(111) AlVFe2 surface in Fm-3m, spin polarisation off
functional: r2SCAN
remark: may be polar
surface energy γ: 3.89 J m-2

MgRbP in P4/nmm
functional: HSE06
computed Eg (direct): 2.36 eV
computed band gap with SOC: 2.26 eV

PbPr6O20P4 in P-1
functional: HSE06, of the electrons alone, at long wavelengths
refraction index: 1.840
optical anisotropy Δn: 0.032

PbHf24Si7O64 in P1
functional: r2SCAN
density: 9.23 g/cm3
signed distance to the hull of all other phases (positive above): 68 meV atom⁻¹
cohesive energy Ec: 7.37 eV per atom

MoSi2-type AlAu2 in I4/mmm
functional: PBEsol
shear modulus G: 31 GPa
Young modulus: 88 GPa

monoclinic Pt3Si
functional: r2SCAN
ΔHf: -0.53 eV per atom
measured: Pt3Si (phase not stated): formation enthalpy -211 kJ/mol, or -0.546 eV/atom (298 K)

(100) Sn14In4Fe14Mn4Sc3 surface in Amm2
functional: r2SCAN
F adsorption energy (r2SCAN): -0.84 eV

Ni3Te in P63/mmc, (10-10) surface
functional: r2SCAN+rVV10
surface energy γ: 0.85 J m-2